Calculated properties

compound, case, theory, remark, initial-state contribution to the O 1s binding energy shift from the average over O atoms in the defect-free film [eV], initial-state ΔBE(O 1s) vs. the same atom without the defect [eV]
amorphous InGaZnO4 with a low mass density of 5.24 g cm⁻³, "O atom (bonded to 2 In and 2 Zn; 3.38 Å from the defect) at interstitial H (charge -1; as H on metal; nearest metals Zn at 1.7 Å, Zn at 1.8 Å, Ga at 3.3 Å, In at 3.5 Å and In at 3.6 Å)", r2SCAN, "not checked against measurements; a learned potential made the glass; usually not the lowest form at this charge; includes a lasting rearrangement of the glass; without the cell's charged background, about 0.2 eV higher per unit of positive charge; with the core hole its sign may differ", 0.51, 0.63
amorphous In-Ga-Zn-O (In:Ga:Zn = 2:1:1), "O atom (bonded to 2 In and 2 Zn; 3.12 Å from the defect) at interstitial H (charge -1; as H on metal; nearest metals In at 1.8 Å, In at 2.3 Å, Zn at 2.4 Å, Zn at 3.0 Å and Zn at 3.1 Å)", r2SCAN, "not checked against measurements; a learned potential made the glass; usually not the lowest form at this charge; without the cell's charged background, about 0.2 eV higher per unit of positive charge; with the core hole its sign may differ", 0.21, -0.10